compound & space group & case & theory & remark & result \\
\hline
single niobium atom on the (0001) face of ruthenium & - & - & r2SCAN+rVV10 & the program warned about an electronic state & distance to the nearest Ru atom (at the easiest hop's saddle) 2.31 Å; height above the clean surface's outermost atom (at the easiest hop's saddle) 1.82 Å; Bader charge (at the easiest hop's saddle) 0.87 e; magnitude of its Hirshfeld spin moment (at the easiest hop's saddle) 0.00 μB \\
one N atom replacing one O atom in a-InGaZnO$_{4}$ at a reduced density of 5.53 g/cm³ & - & at an O site originally bonded to Zn at 1.82 Å, Ga at 1.90 Å, In at 2.21 Å, In at 2.49 Å, Fermi level at the conduction band minimum, against ½N2 and ½O2 & HISS & a learned potential made the glass; not checked against measurements, and a related check on crystals missed; one site in one model & formation energy (charge +1) 7.46 eV; formation energy (charge -1) 3.32 eV \\
CoSi$_{2}$ & Fm$\bar{3}$m, no. 225 & freestanding (111) thin film (t = 0.82 nm), 8 atomic layers, both faces Si-terminated and cut 1.53 Å above the next Si layer, 300 K, current along [10-1] & r²SCAN & not checked against measurements & ballistic conductance per width 6.22 G₀/nm; ballistic conductance per cross-sectional area 0.589 ×10¹⁵ S/m²; ratio to the bulk's ballistic conductance per area 0.738; ratio to the bulk's conductivity (at the same constant relaxation time) 0.694 \\
loss of one O atom from adsorbed CO$_{2}$ to the Mo(321) surface, leaving CO* and O* & - & - & optB88-vdW//rev-vdW-DF2 & the same calculation in rev-vdW-DF2 missed its lab check & activation barrier from the adsorbed reactant 0.41 eV; energy of the transition state relative to the gas-phase reactant -1.64 eV \\